Simulation summary

AlHMe2 adsorbed on α-cristobalite SiO2(101) with 2.4 OSiMe3 and 2.4 OH per nm², molecular adsorption, coverage 0.61 nm⁻² by r2SCAN+rVV10 (remark: distant slab atoms move, so it may depend on the cell's size; one of several forms of this termination) → shortest adsorbate–surface Al–O distance 1.99 Å, largest-magnitude change in Al-C bond length on adsorption (signed) 0.033 Å, largest-magnitude change in Al-H bond length on adsorption (signed) 0.019 Å
AlMe2Cl adsorbed on W(110), with half a layer of O in threefold hollows (2×1), molecular adsorption, coverage 0.88 nm⁻² by vdW-DF2 (remark: at best metastable, as a reacted form is lower in r2SCAN+rVV10) → shortest adsorbate–surface Al–O distance 1.89 Å